Calculated properties

We ran MACE-MPA-0 (machine-learned potential) on AuTh (Cmcm, no. 63) and found that its lowest optical phonon at the zone centre (negative if imaginary) is 48.01 cm⁻¹. When B3 zinc oxide (-0.8% uniaxial deformation along [111]) is calculated with PET-MAD-S 1.6+D3(BJ) (machine-learned potential), the lowest optical phonon at the zone centre (negative if imaginary) is 398.7 cm⁻¹. When CuPt-ordered GaInP2 (P = 1 GPa) is calculated with MACE-MPA-0 (machine-learned potential), the lowest optical phonon at the zone centre (negative if imaginary) is 67.01 cm⁻¹. We ran SevenNet-0+D3(BJ) (machine-learned potential) on LuRbSe2 (R-3m, no. 166) (+1.5% uniaxial deformation along [0001]) and found that its lowest optical phonon at the zone centre (negative if imaginary) is 62.21 cm⁻¹.